First-principles data

clean Ru(0001) surface, reaction HfCp(OMe)3 → C8H13HfO3* + H* (by C-H scission; HfCp(OMe)3 = (cyclopentadienyl)trimethoxohafnium) at a full inhibitor layer of (dimethylamino)trimethylsilane (bound by SiMe3(NMe2) → SiC5H14N* + ½ H2; 1.9 per nm²), A = 1.57 nm² per cell / r2SCAN+rVV10 (remark: the inhibitors move aside, over an unknown barrier) / Bader charge of the reacting Ru atom at the transition state 0.02 e / Bader charge of the reacting C atom at the transition state 0.47 e / Bader charge of the reacting H atom at the transition state -0.02 e
clean Mo(110) surface, reaction Ru(tmm)(CO)3 → Ru(tmm)(CO)2* + CO* (Ru(tmm)(CO)3 = tricarbonyl(trimethylenemethane)ruthenium) at a full inhibitor layer of trimethoxy(propyl)silane (bound by Si(nPr)(OMe)3 → SiC5H13O2* + CH2O* + ½ H2; 2.0 per nm²), less one molecule per cell,, A = 1.54 nm² per cell / r2SCAN+rVV10 (remark: the inhibitors move aside, over an unknown barrier) / Bader charge of the reacting Ru atom at the transition state 0.39 e / Bader charge of the reacting C atom at the transition state 0.43 e
hydroxylated monoclinic ZrO2(-111), with 4.5 bridging OH per nm², carrying the product of O-H* + Ru(EtCp)2 → O-Ru(EtCp)* + EtCpH, reaction Ru(EtCp)* + H2 → RuH* + EtCpH, A = 1.33 nm² per cell / r2SCAN+rVV10 (remark: the precursor's own reaction is doubtful) / Bader charge of the reacting Ru atom at the transition state 0.90 e
NiSi(010) (bare, space group Pnma, shortest axis b), reaction Ru(tmm)(CO)3 → Ru(tmm)(CO)2* + CO* (Ru(tmm)(CO)3 = tricarbonyl(trimethylenemethane)ruthenium) at a full inhibitor layer of aniline (bound by aniline → C6H6N* + H*; 2.7 per nm²), less one molecule per cell,, A = 1.13 nm² per cell / r2SCAN+rVV10 (remark: other bonds change too; the slab has a lower form) / Bader charge of the reacting Ru atom at the transition state 0.44 e / Bader charge of the reacting C atom at the transition state 0.19 e
clean Cu(111) surface, reaction RuO4 → RuO3* + O* at a full inhibitor layer of (dimethylamino)dimethyl(octyl)silane (bound by SiMe2(nOct)(NMe2) → SiC12H28N* + ½ H2; 1.3 per nm²), less one molecule per cell,, A = 1.48 nm² per cell / r2SCAN+rVV10 / Bader charge of the reacting Ru atom at the transition state 1.46 e / Bader charge of the reacting O atom at the transition state -1.03 e
OH-terminated disordered RuO2 layer on Ru(0001) at 3.8 OH/nm², modelling native ruthenium oxide, reaction [C2H3O2]* + HfCl4 → Cl* + [C2H3O2]HfCl3* at a full inhibitor layer of acetic acid (bound by AcOH + OH* → C2H3O2* + H2O; 3.8 per nm²), less one molecule per cell,, A = 1.57 nm² per cell / r2SCAN+rVV10 (remark: one patch of a glass that a learned potential made; the reference layer relaxed to a lower form) / Bader charge of the reacting Ru atom at the transition state 1.46 e / Bader charge of the reacting O atom at the transition state -1.22 e / Bader charge of the reacting Hf atom at the transition state 2.48 e / Bader charge of the reacting Cl atom at the transition state -0.55 e
O-Ru(PhEt)(Et-chd·H)* on a-Al2O3 (7.2 OH per nm²), formed by reaction of Ru(PhEt)(Et-chd) with O-H*, reaction Ru(PhEt)(Et-chd·H)* + H2 → Ru(Et-chd·H)(H2)* + PhEt (with further changes of bonds), A = 1.11 nm² per cell / r2SCAN+rVV10 (remark: one patch of a glass that a learned potential made; the slab has a lower form) / Bader charge of the reacting Ru atom at the transition state 0.92 e
amorphous Ta2O5 slab with a surface OH density of 4.7 nm⁻² after a single ligand exchange between Ru(EtCp)2 and O-H* giving O-Ru(EtCp)* and HEtCp, reaction Ru(EtCp)* + H2 → RuH* + EtCpH, A = 1.27 nm² per cell / r2SCAN+rVV10 (remark: one patch of a glass that a learned potential made; the saddle covers only part of the step; the slab has a lower form) / Bader charge of the reacting Ru atom at the transition state 0.78 e
bare TiN(100) slab, reaction RuO4 → RuO3* + O* at a full inhibitor layer of benzotriazole (bound by benzotriazole → C6H4N3* + ½ H2; 5.0 per nm²), less one molecule per cell,, A = 1.78 nm² per cell / r2SCAN+rVV10 / Bader charge of the reacting Ru atom at the transition state 1.42 e / Bader charge of the reacting O atom at the transition state -1.00 e